DFT results

compound, symmetry, system, method, remark, result
cubic AlPdCoSc, #216, "(110) surface, 4.3 Å thick film", r²SCAN, -, net magnetic moment 0.13 μB/atom
rhombohedral Nb5Ta2, #166, -, HSE06, doubtful: it includes the strain energy of another functional's geometry, formation energy 0.00 eV/atom
ZrNi2Si2, I4/mmm, "Ru substituting for Si, 1 in 10", r²SCAN+rVV10+SOC, -, density of states within about 0.4 eV of the Fermi level 0.578 states/eV per atom
monoclinic Ga3Co4CaSrB, #5, -, MACE-MPA-0 (machine-learned potential), doubtful: the cell and its end members may not have kept one structure, energy of mixing from SrCaCo4Ga4 and SrCaCo4B4 in the F222 structure 2.500 meV/atom